First-principles data

Within r2SCAN, V3Mn2Ga2 (R-3m) is found to have a max. atomic-sphere spin moment ms of 2.88 Bohr magnetons. Within r2SCAN+rVV10, C4H2CoN2O5S (P21) is found to have a max. atomic-sphere spin moment ms of 2.57 Bohr magnetons, a mean spin-splitting energy over the uppermost 1 eV of the occupied bands of 0.009 eV, a mean spin-splitting energy over the first 1 eV of the unoccupied bands of 0.008 eV and an energy of the most stable non-altermagnetic spin configuration with respect to the most stable altermagnetic one of 0.1 meV per magnetic atom.